[DFT-LDA] tetragonal Zn4FeZr5 (No. 123): C13 = 114.9 GPa, C33 = 163.4 GPa, C44 = 11.00 GPa, largest atomic spin magnetic moment = 0.706 Bohr magnetons, magnetocrystalline anisotropy energy (positive for an easy axis) = 0.001 meV atom⁻¹, magnetocrystalline anisotropy constant K (K > 0 for an easy axis) = 0.013 MJ/m³
[DFT-LDA] trigonal InVSbF6 (No. 143), parallel spins: largest atomic spin magnetic moment = 2.281 Bohr magnetons